Calculations on interstitial H near the interface of SiO2 on relaxed Si0.25Ge0.75(001) (1.8 Å into the Si0.25Ge0.75 from interface 2, bonded to 1 Ge + 1 Si at charge +1, bonded to 1 Si at charge -1) with DFT-HSE06 (remark: one site in one model; a metastable level; this method missed its lab check; includes rebonding) yield a trap energy E_T − E_v in Si₀.₂₅Ge₀.₇₅ band-edge reference, vertical transition 0 → -1 of 0.64 eV, a structural relaxation energy after vertical charging, q = 0 to q = -1 of 0.55 eV and a ΔQ = (Σ m_i ΔR_i²)^½ between charge states 0 and -1 of 4.2 amu^½ Å.